Simulation summary

Task: estimate the r²SCAN result for the (114) facet of Cu2La4O [I4/mmm].
Answer: E_vac − EF 2.4 eV

Q: What does r²SCAN give for the (211) facet of Ga2CuTi [P4/mmm]?
A: The E_vac − EF is 4.2 eV.